Computed values

| Formula | Space group | Case | Functional | Result |
|---|---|---|---|---|
| cubic K4SiSeS3 | P-43n | - | hybrid DFT (HSE06) | calculated electronic band gap 4.1 eV |
| orthorhombic Ba3PO2N2H | Pnma | - | DFT (r2SCAN) | shear modulus 35 GPa; Young modulus 91 GPa |
| Ga2SiO4 | Pna21 | (010) surface | DFT (r2SCAN) | specific surface energy 0.7 J/m^2 |
| monoclinic Sn2Nb2O7 | Pc | - | DFT (r2SCAN) | crystal density 5.61 g/cm^3; E_compound − E_competing phases 91 meV per atom; cohesive energy Ec 5.85 eV/atom |
| rhombohedral YScN2 | R-3m | - | DFT (r2SCAN) | crystal density 5.17 g/cm^3; E_compound − E_competing phases 59 meV per atom; cohesive energy Ec 6.44 eV/atom |
| tetragonal K5TeSe2 | I4/m | - | DFT (r2SCAN) | crystal density 3.00 g/cm^3; E_compound − E_competing phases 20 meV per atom; cohesive energy Ec 2.66 eV/atom |
| La4CuAlAs2F2 | P63/mmc | - | DFT (r2SCAN) | crystal density 5.77 g/cm^3; cohesive energy Ec 5.08 eV/atom; density of states at the Fermi energy 0.706 per eV per atom |
| (101)-oriented monoclinic HfMo7N12 surface | Cm | - | DFT-PBEsol | specific surface energy 2.0 J/m^2 |